Computed values

When the As–Hg pair (neutral atoms, isolated) (lowest-lying state found, unrestricted orbitals) is calculated with scalar-relativistic r2SCAN (remark: spin-contaminated, so the true ground state's may differ), the net number of unpaired electrons at 0.35 Å is 1. We ran scalar-relativistic PBE0 on an isolated pair of neutral Cs and La atoms (lowest electronic state found, spin-unrestricted) (remark: unlike r2SCAN's) and found that its net number of unpaired electrons at 1.8 Å is 2, its net number of unpaired electrons at 2.8 Å is 2 and its net number of unpaired electrons at 3 Å is 2. We ran scalar-relativistic r2SCAN on an isolated pair of neutral Ca and Ru atoms (lowest electronic state found, spin-unrestricted) and found that its net number of unpaired electrons at 0.25 Å is 2, its net number of unpaired electrons at 0.3 Å is 2, its net number of unpaired electrons at 0.35 Å is 4, its net number of unpaired electrons at 0.4 Å is 2, its net number of unpaired electrons at 0.45 Å is 0.00 and its net number of unpaired electrons at 0.5 Å is 0.00. When the N–Ba pair (neutral atoms, isolated) (lowest-lying state found, unrestricted orbitals) is calculated with scalar-relativistic r2SCAN, the net number of unpaired electrons at 1.8 Å is 1. When the Ar–Rh pair (neutral atoms, isolated) (lowest-lying state found, unrestricted orbitals) is calculated with scalar-relativistic r2SCAN, the net number of unpaired electrons at 0.25 Å is 3, the net number of unpaired electrons at 0.3 Å is 3, the net number of unpaired electrons at 0.35 Å is 3, the net number of unpaired electrons at 0.4 Å is 1, the net number of unpaired electrons at 0.45 Å is 1 and the net number of unpaired electrons at 0.5 Å is 1. When the Y–Te pair (neutral atoms, isolated) (lowest-lying state found, unrestricted orbitals) is calculated with scalar-relativistic ωB97M-V (remark: unlike r2SCAN's), the net number of unpaired electrons at 1.6 Å is 1. We ran scalar-relativistic r2SCAN on an isolated pair of neutral Tc and Os atoms (lowest electronic state found, spin-unrestricted) (remark: spin-contaminated, so the true ground state's may differ) and found that its net number of unpaired electrons at 0.35 Å is 1 and its net number of unpaired electrons at 0.8 Å is 3. We ran scalar-relativistic Hartree-Fock on an isolated pair of neutral Cr and Hg atoms (lowest electronic state found, spin-unrestricted) (remark: unlike r2SCAN's) and found that its net number of unpaired electrons at 0.4 Å is 2, its net number of unpaired electrons at 0.45 Å is 2, its net number of unpaired electrons at 0.5 Å is 2, its net number of unpaired electrons at 1 Å is 4 and its net number of unpaired electrons at 1.1 Å is 4. When the Co–Sn pair (neutral atoms, isolated) (lowest-lying state found, unrestricted orbitals) is calculated with scalar-relativistic r2SCAN, the net number of unpaired electrons at 1.4 Å is 1, the net number of unpaired electrons at 1.5 Å is 1 and the net number of unpaired electrons at 1.6 Å is 1. We ran scalar-relativistic MP2 on an isolated pair of neutral Li and Cs atoms (lowest electronic state found, spin-unrestricted) (remark: unlike r2SCAN's) and found that its net number of unpaired electrons at 0.125 Å is 0.00, its net number of unpaired electrons at 0.15 Å is 0.00, its net number of unpaired electrons at 0.35 Å is 0.00, its net number of unpaired electrons at 0.4 Å is 0.00, its net number of unpaired electrons at 0.8 Å is 0.00 and its net number of unpaired electrons at 0.9 Å is 0.00. When the S–Xe pair (neutral atoms, isolated) (lowest-lying state found, unrestricted orbitals) is calculated with scalar-relativistic Hartree-Fock (remark: unlike r2SCAN's), the net number of unpaired electrons at 0.6 Å is 4. We ran scalar-relativistic Hartree-Fock on the V–Sb pair (neutral atoms, isolated) (lowest-lying state found, unrestricted orbitals) (remark: unlike r2SCAN's) and found that its net number of unpaired electrons at 1.1 Å is 4. When an isolated neutral Pt–Pt atom pair (lowest-lying state found, unrestricted orbitals) is calculated with scalar-relativistic r2SCAN, the net number of unpaired electrons at 2 Å is 2 and the net number of unpaired electrons at 2.2 Å is 2. When the Co–Sb pair (neutral atoms, isolated) (lowest-lying state found, unrestricted orbitals) is calculated with scalar-relativistic MP2 (remark: unlike r2SCAN's), the net number of unpaired electrons at 1.3 Å is 0.00, the net number of unpaired electrons at 1.4 Å is 0.00, the net number of unpaired electrons at 1.6 Å is 0.00, the net number of unpaired electrons at 1.8 Å is 0.00 and the net number of unpaired electrons at 2 Å is 4. We ran scalar-relativistic LDA on the Be–Sr pair (neutral atoms, isolated) (lowest-lying state found, unrestricted orbitals) (remark: unlike r2SCAN's) and found that its net number of unpaired electrons at 0.25 Å is 0.00, its net number of unpaired electrons at 0.3 Å is 2 and its net number of unpaired electrons at 2.6 Å is 0.00. When the Kr–Re pair (neutral atoms, isolated) (lowest-lying state found, unrestricted orbitals) is calculated with scalar-relativistic Hartree-Fock (remark: unlike r2SCAN's), the net number of unpaired electrons at 1.1 Å is 3, the net number of unpaired electrons at 1.3 Å is 3 and the net number of unpaired electrons at 1.8 Å is 5. We ran scalar-relativistic MP2 on the S–Pb pair (neutral atoms, isolated) (lowest-lying state found, unrestricted orbitals) (remark: unlike r2SCAN's) and found that its net number of unpaired electrons at 0.45 Å is 2. We ran scalar-relativistic PBE0 on the H–Cs pair (neutral atoms, isolated) (lowest-lying state found, unrestricted orbitals) (remark: unlike r2SCAN's) and found that its net number of unpaired electrons at 0.2 Å is 0.00, its net number of unpaired electrons at 0.3 Å is 0.00 and its net number of unpaired electrons at 0.9 Å is 0.00. When the B–Os pair (neutral atoms, isolated) (lowest-lying state found, unrestricted orbitals) is calculated with scalar-relativistic Hartree-Fock (remark: unlike r2SCAN's), the net number of unpaired electrons at 1.2 Å is 3, the net number of unpaired electrons at 1.3 Å is 3 and the net number of unpaired electrons at 1.4 Å is 3. We ran scalar-relativistic MP2 on an isolated pair of neutral Sc and Br atoms (lowest electronic state found, spin-unrestricted) (remark: unlike r2SCAN's) and found that its net number of unpaired electrons at 1.3 Å is 0.00, its net number of unpaired electrons at 2 Å is 0.00 and its net number of unpaired electrons at 2.2 Å is 0.00. We ran scalar-relativistic Hartree-Fock on the Mg–Mn pair (neutral atoms, isolated) (lowest-lying state found, unrestricted orbitals) (remark: unlike r2SCAN's) and found that its net number of unpaired electrons at 1.3 Å is 5, its net number of unpaired electrons at 1.4 Å is 5, its net number of unpaired electrons at 1.5 Å is 5, its net number of unpaired electrons at 1.6 Å is 5, its net number of unpaired electrons at 1.8 Å is 7 and its net number of unpaired electrons at 2 Å is 7. We ran scalar-relativistic LDA on the Ca–Sb pair (neutral atoms, isolated) (lowest-lying state found, unrestricted orbitals) (remark: unlike r2SCAN's) and found that its net number of unpaired electrons at 0.4 Å is 1 and its net number of unpaired electrons at 0.6 Å is 1. When the Be–Sn pair (neutral atoms, isolated) (lowest-lying state found, unrestricted orbitals) is calculated with scalar-relativistic r2SCAN, the net number of unpaired electrons at 0.125 Å is 0.00, the net number of unpaired electrons at 0.15 Å is 0.00, the net number of unpaired electrons at 0.2 Å is 0.00, the net number of unpaired electrons at 0.25 Å is 0.00, the net number of unpaired electrons at 0.3 Å is 0.00 and the net number of unpaired electrons at 0.35 Å is 0.00. When an isolated pair of neutral He and Be atoms (lowest electronic state found, spin-unrestricted) is calculated with scalar-relativistic PBE0 (remark: unlike r2SCAN's), the net number of unpaired electrons at 0.125 Å is 0.00, the net number of unpaired electrons at 0.6 Å is 0.00, the net number of unpaired electrons at 0.7 Å is 0.00, the net number of unpaired electrons at 0.8 Å is 0.00 and the net number of unpaired electrons at 0.9 Å is 0.00. When an isolated pair of neutral V and La atoms (lowest electronic state found, spin-unrestricted) is calculated with scalar-relativistic MP2 (remark: unlike r2SCAN's), the net number of unpaired electrons at 1.3 Å is 2 and the net number of unpaired electrons at 2 Å is 0.00. When the Ca–I pair (neutral atoms, isolated) (lowest-lying state found, unrestricted orbitals) is calculated with scalar-relativistic r2SCAN, the net number of unpaired electrons at 0.6 Å is 1, the net number of unpaired electrons at 0.7 Å is 1, the net number of unpaired electrons at 0.8 Å is 1, the net number of unpaired electrons at 0.9 Å is 1, the net number of unpaired electrons at 1 Å is 1 and the net number of unpaired electrons at 1.1 Å is 3. When an isolated pair of neutral F and Ta atoms (lowest electronic state found, spin-unrestricted) is calculated with scalar-relativistic MP2 (remark: unlike r2SCAN's), the net number of unpaired electrons at 0.9 Å is 2, the net number of unpaired electrons at 1 Å is 2, the net number of unpaired electrons at 1.1 Å is 2, the net number of unpaired electrons at 1.2 Å is 2, the net number of unpaired electrons at 1.3 Å is 2 and the net number of unpaired electrons at 1.4 Å is 2. When the In–Pt pair (neutral atoms, isolated) (lowest-lying state found, unrestricted orbitals) is calculated with scalar-relativistic r2SCAN, the net number of unpaired electrons at 0.4 Å is 1, the net number of unpaired electrons at 0.6 Å is 1, the net number of unpaired electrons at 0.7 Å is 1, the net number of unpaired electrons at 0.8 Å is 1, the net number of unpaired electrons at 0.9 Å is 1 and the net number of unpaired electrons at 1 Å is 1. When the Pt–Pb pair (neutral atoms, isolated) (lowest-lying state found, unrestricted orbitals) is calculated with scalar-relativistic r2SCAN, the net number of unpaired electrons at 0.45 Å is 2, the net number of unpaired electrons at 0.6 Å is 2, the net number of unpaired electrons at 0.7 Å is 2, the net number of unpaired electrons at 0.8 Å is 2, the net number of unpaired electrons at 0.9 Å is 2 and the net number of unpaired electrons at 1 Å is 2. We ran scalar-relativistic MP2 on the Ni–Ru pair (neutral atoms, isolated) (lowest-lying state found, unrestricted orbitals) (remark: unlike r2SCAN's) and found that its net number of unpaired electrons at 1.4 Å is 0.00, its net number of unpaired electrons at 1.5 Å is 0.00, its net number of unpaired electrons at 1.6 Å is 0.00 and its net number of unpaired electrons at 1.8 Å is 0.00. We ran scalar-relativistic r2SCAN on the In–Te pair (neutral atoms, isolated) (lowest-lying state found, unrestricted orbitals) and found that its net number of unpaired electrons at 1.4 Å is 1, its net number of unpaired electrons at 1.5 Å is 1, its net number of unpaired electrons at 1.6 Å is 1, its net number of unpaired electrons at 1.8 Å is 1, its net number of unpaired electrons at 2 Å is 1 and its net number of unpaired electrons at 2.2 Å is 1. We ran scalar-relativistic r2SCAN on the Ca–Nb pair (neutral atoms, isolated) (lowest-lying state found, unrestricted orbitals) and found that its net number of unpaired electrons at 2 Å is 5.